DFT results

K2NiH4 (#139) | DFT-PBEsol | density of states within about 0.2 eV of the Fermi level: 0.187 states/eV per atom
hexagonal Ti3Sn, under uniaxial strain of +1.5% in the [0001] direction, other dimensions fixed | v2-sregTM (remark: doubtful: the average over energy may be far from the value at the Fermi level itself, and can even change the other way) | density of states within about 0.2 eV of the Fermi level: 1.113 states/eV per atom
ZrNiGe (P4/nmm), at 15 GPa | DFT-HSE06 | density of states within about 0.2 eV of the Fermi level: 0.266 states/eV per atom
Sc5Sb4Se (I4/m) | SOGGA | density of states within about 0.2 eV of the Fermi level: 0.282 states/eV per atom
HfTi2Cr2N5 (#160), (10-10) in-plane biaxial strain of -3.6% | DFT (LDA) | density of states within about 0.2 eV of the Fermi level: 0.482 states/eV per atom | spin polarisation near the Fermi level: 11.37 % | largest spin moment on one atom: 1.966 μB
LaNiRhSn2 (P4/nmm) | DFT-PBEsol | density of states within about 0.2 eV of the Fermi level: 0.532 states/eV per atom
TiTa2W5 (#6) | DFT-HSE06 | density of states within about 0.2 eV of the Fermi level: 0.731 states/eV per atom
ScPd6Bi (P4/mmm) | DFT (LDA) | density of states within about 0.2 eV of the Fermi level: 0.313 states/eV per atom
ordered LaAs0.8Sb0.2 (#139) | LDA (VWN) | density of states within about 0.2 eV of the Fermi level: 0.094 states/eV per atom
ordered In2BiSe0.5S0.5 (#119) | r²SCAN+D3(BJ) | density of states within about 0.2 eV of the Fermi level: 0.276 states/eV per atom
RhNi3Cu4 (#139), at 5 GPa | r²SCAN+rVV10 | density of states within about 0.2 eV of the Fermi level: 1.153 states/eV per atom | spin polarisation near the Fermi level: -69.86 % | largest spin moment on one atom: 0.698 μB
Y4Au2ZnGa (#166) | DFT (LDA) | density of states within about 0.2 eV of the Fermi level: 0.827 states/eV per atom
Cu3AuSn6 (#166) | OFR2 | density of states within about 0.2 eV of the Fermi level: 0.415 states/eV per atom
UGe3 (#221) | PBEsol+SOC | density of states within about 0.2 eV of the Fermi level: 1.201 states/eV per atom
Pd5CuCd4 (#123), under uniaxial strain of +4.5% in the [110] direction, other dimensions fixed | DFT-r2SCAN | density of states within about 0.2 eV of the Fermi level: 0.287 states/eV per atom | energy relative to the unstrained cell: 18.51 meV/atom | uniaxial stress, positive in tension: 7.741 GPa
TaCr7 (#139), at 6 GPa | DFT-HSE06 | density of states within about 0.2 eV of the Fermi level: 0.433 states/eV per atom | shear modulus (Hill average): 128.8 GPa | Young's modulus (Hill average): 337.6 GPa | elastic constant C11: 453.7 GPa | elastic constant C12: 268.7 GPa | elastic constant C13: 169.6 GPa